Simulation summary

Task: estimate the ωB97M-V/SMD//B3LYP-D4 with no outer waters result for [Fe(C₅H₇O₂)₂(H₂O)₂]⁺ dissolved in water (octahedral, sextet, ligand bound by 4 carbonyl O; ligand, in any protonation state: acetylacetonate).
Answer: net atomic charge of iron from intrinsic atomic orbitals 1.90 e, mean intrinsic atomic orbital charge per acetylacetonate ligand -0.56 e, mean q_IAO per H₂O ligand 0.11 e, IAO charge on the most positive H 0.441 e and net spin population (α − β) on Fe 4.31